amorphous mixed oxide of indium, gallium and zinc in the atomic proportions 1:4:1, Zn atom (bonded to 4 O; 2.86 Å from the defect) at interstitial H (charge -1; as a hydroxyl; nearest metals Ga at 2.3 Å, Zn at 2.6 Å, Ga at 2.6 Å, In at 2.8 Å and Zn at 2.9 Å)
functional: LAK on r²SCAN geometries
remark: such values missed their lab check; a learned potential made the glass; metals trap two of the electrons, and in HSE06 such forms are almost never as stable as charge +1; includes a lasting rearrangement of the glass
zinc-67 quadrupolar coupling C_Q: -25.6 MHz

aqueous cleavage of the Si-H bond of SiH-H on an edge of a ten-atom cage cut from silicon and capped with H, as on a (100) face (a cluster model of silicon) by F⁻ with NH4⁺, adduct-free direct pathway, 1 M etchant as a preformed complex, 3 added explicit waters
functional: ωB97M-V/SMD//B3LYP-D4
remark: this method missed its lab check; a lower path may exist
ΔG‡(25 °C, largest rise from reactants or any earlier minimum): 96.0 kJ mol⁻¹
base-10 logarithm of the per-bond Eyring rate in s⁻¹ at 25 °C and a pre-associated etchant concentration of 1 mol L⁻¹: -4.0

amorphous Ga-Zn oxide (Ga:Zn = 1:1), O atom (bonded to 2 Ga and 1 Zn at 1.84 to 1.92 Å), defect-free, quenched sample 8
functional: HSE06 on r²SCAN geometries
remark: such values missed their lab check; a learned potential made the glass
electric quadrupole coupling constant C_Q of the O-17 nucleus: 5.94 MHz

AlN(10-10), with one F on each top Al and one H on each top N, surface F atom (bonded to Si of the adsorbate; accepting an H bond from N; 0.9 Å above the adsorbate-free surface's top heavy atom) beside reacted SiH2Cl2 (split into ClFH2Si (with F from the slab, with no bond to the surface) and Cl (on Al)), θ = 1.08 nm⁻²
functional: r²SCAN on r²SCAN+rVV10 geometries
remark: other products may be lower
F Bader charge (ground state): -0.85 e
Bader charge on core-ionised F, counting the hole's positive charge: -0.04 e